crystal, symmetry, case, theory, remark, defect formation enthalpy ΔH_f [eV]
SnGe3Si2N8, Imm2, "neutral Sn-on-Si antisite, 28-atom cell, from the pure elements", r2SCAN, doubtful, 3.82
trigonal ordered Sn₀.₁₂₅Ge₀.₇₅Si₀.₁₂₅, P3m1, "neutral V_Sn, 32-atom cell, μ_i = μ_i(pure element)", PBEsol, -, 1.63
BaSrCd4As4, P-3m1, "neutral Ba-on-Cd antisite (site 1 of 2), 30-atom cell, from the pure elements", SevenNet-l3i5 (machine-learned potential), -, -0.54
cubic Co, Fm3̄m, "neutral Hᵢ, 27-atom cell, μ_i = μ_i(pure element)", LDA, -, -0.25
monoclinic Sn₅CdS₆, Pm, "neutral V_Sn (site 4 of 5), 24-atom cell, μ_i = μ_i(pure element)", PET-OMat-S (machine-learned potential), doubtful: it includes the strain energy of another functional's geometry, 1.06
orthorhombic Y₄SeSTe₄, Imm2, "neutral V_Y (next to 1 S and 2 Se), 30-atom cell, μ_i = μ_i(pure element)", r2SCAN, -, 5.55
cubic ordered Zn₀.₂₅Cd₀.₇₅Te, P4̄3m, "neutral Liᵢ, 32-atom cell, μ_i = μ_i(pure element)", PBE+D3(BJ), doubtful: it includes the strain energy of another functional's geometry, 0.13
triclinic ordered Sb₂Se₀.₅Te₂.₅, P1, "neutral V_Te (site 4 of 5), 30-atom cell, μ_i = μ_i(pure element)", PBE+D3(BJ), -, 1.49
hexagonal BiPd₂Sb, P6̄m2, "neutral Sb_Pd, 32-atom cell, μ_i = μ_i(pure element)", PBE, -, 1.51
trigonal GaIn₃Te₂Se₂, P3m1, "neutral Te_Se (site 1 of 2), 32-atom cell, μ_i = μ_i(pure element)", PBE+D3(BJ), doubtful, 0.44
ReO3-type AlF₃, -, "neutral V_Al, supercell of 32 atoms, under aluminum-rich conditions", vdW-DF-C09, -, 17.49
sylvanite AgAuTe₄, -, "neutral Hᵢ, 24-atom cell, μ_i = μ_i(pure element)", LDA, doubtful: it includes the strain energy of another functional's geometry, 0.17
spinel Cr₂ZnSe₄, -, "neutral V_Cr, 28-atom cell, μ_i = μ_i(pure element)", PET-OMat-S (machine-learned potential), -, 2.70
tetragonal Li₆SiWS₈, P4̄2m, "neutral V_Li (site 2 of 3), 32-atom cell, μ_i = μ_i(pure element)", PET-OMat-S (machine-learned potential), -, 2.68
orthorhombic AlInPSb, Pmm2, "neutral V_Al, 32-atom cell, μ_i = μ_i(pure element)", LDA, doubtful: it includes the strain energy of another functional's geometry, 3.13
TiMoCo6, P-6m2, "neutral H interstitial, 24-atom cell, from the pure elements", PBEsol, -, -0.14